compound & method & remark & log10(k$_1$/s⁻¹), forward step, T = 200 °C & log10(k$_1$/s⁻¹), forward step, T = 300 °C & log10(k$_1$/s⁻¹), forward step, T = 400 °C & log10 of the reverse reaction rate per site in s⁻¹ at unit coverages and 300 °C \\
\hline
the reaction Zr(CH3CH(CH2)CH3)CpCl2* → ZrCpCl2* + CH3CH(CH2)CH3* on Al-terminated D023-ZrAl3(110) & harmonic transition-state theory on optB88-vdW//rev-vdW-DF2 & the same calculation in rev-vdW-DF2 missed its lab check on barriers; the barrier may be too low, as DFT didn't follow the whole path & 11.9 & 12.0 & 12.1 & 3.9 \\